Calculated properties

formula; space group; system; functional; remark; ²⁹Si A-tensor principal component of least magnitude [MHz]; intermediate-magnitude principal value of the ²⁹Si hyperfine tensor [MHz]; ²⁹Si HF tensor principal value Aii (largest in magnitude) [MHz]
4H-SiC; P63mc; interstitial N, 4H polytype, charge 0, spin 1/2, about Cs symmetry, nucleus: Si with 1 N at 1.71 Å and 3 C at 1.84 to 1.91 Å, 2.52 Å from the atom with the most spin, mean of 2 alike; HSE06 hybrid DFT; the isotropic part lacks core polarization; -70.5; -71.2; -84.2
beta-Si3N4; P63/m; Pt on Si's site, charge +1, spin 1/2, about Cs symmetry, nucleus: Si with 4 N at 1.71 to 1.74 Å, 3.15 Å from the atom with the most spin; HSE06 hybrid DFT; the isotropic part lacks core polarization; -4.34; -4.44; -9.19
α-quartz silicon dioxide; P3₂21; O-P pair (Oᵢ–P(Si)), charge 0, spin 1/2, about C2 symmetry, nucleus: Si with 4 O at 1.60 to 1.64 Å, 4.04 Å from the atom with the most spin, mean of 2 alike; HSE06 hybrid DFT; the isotropic part lacks core polarization; -0.18; 0.45; 0.56
diamond cubic silicon; Fd3̄m; Ta interstitial defect (Taᵢ), charge +1, spin 1, about C3v symmetry, nucleus: Si with 4 Si at 2.35 to 2.36 Å, 4.52 Å from the atom with the most spin, mean of 3 alike; HSE06 hybrid DFT; "the ground state is unsure; sensitive to the k-mesh; the isotropic part lacks core polarization"; 4.33; 4.52; 5.32
zinc blende SiGe; -; native Si interstitial (Siᵢ), an ordered alloy, charge -1, spin 1/2, about C1 symmetry, nucleus: Si with 4 Ge at 2.38 to 2.40 Å, 5.17 Å from the atom with the most spin, the higher in isotropic coupling's size of 2 such; HSE06 hybrid DFT; "the state is in doubt; probably depends on the cell's size; the isotropic part lacks core polarization"; -40.9; -41.0; -42.5
InGaZnO4; P2/m; Si on Ga's site next to a vacancy of In, Ga and Zn ordered in rows, charge -1, spin 1/2, on the In site with 6 O at a mean 2.19 Å, about C1 symmetry, nucleus: Si with 4 O at 1.62 to 1.68 Å, part of the defect, 3.82 Å from the atom with the most spin; HSE06 hybrid DFT; the isotropic part lacks core polarization; -0.35; 0.45; 0.50
sinoite (disilicon dinitride oxide); -; B substitutional on Si (B(Si)), charge +1, spin 1, about C1 symmetry, nucleus: Si with 1 O at 1.61 Å and 3 N at 1.69 to 1.80 Å, 4.28 Å from the atom with the most spin; HSE06 hybrid DFT; the isotropic part lacks core polarization; 12.0; 12.2; 12.4